DFT results

compound & system & functional & remark & result \\
\hline
MoCl4* + Si* → MoCl3* + SiCl* on Mo(110) (10.7 Si/nm² precoverage) & supercell area of 1.12 nm² & harmonic transition-state theory on RPBE//rev-vdW-DF2 & an adsorbed state may be short-lived; the saddle has no imaginary mode on a rigid slab; the surface itself rearranges; a lower minimum lies just before the saddle; may be too fast, as any rise to the separated fragments isn't counted & log10 of the forward rate constant in site⁻¹ s⁻¹ at 200 °C and unit coverages 5.8; log10 of the forward rate constant in site⁻¹ s⁻¹ at 300 °C and unit coverages 6.8; log10 of the forward rate constant in site⁻¹ s⁻¹ at 400 °C and unit coverages 7.4 \\
bond scission in Mo(HBr)(NH2)Br3* to give Mo(NH2)Br3* and HBr* on a β-Mo2N(001) slab terminated by Mo and N atoms & - & harmonic transition-state theory on RPBE//rev-vdW-DF2 & - & log10 kf(200 °C) in s⁻¹ 13.0; log10 kf(300 °C) in s⁻¹ 13.1; log10 kf(400 °C) in s⁻¹ 13.1; log10 of the backward rate constant in site⁻¹ s⁻¹ at 300 °C and unit coverages 11.9 \\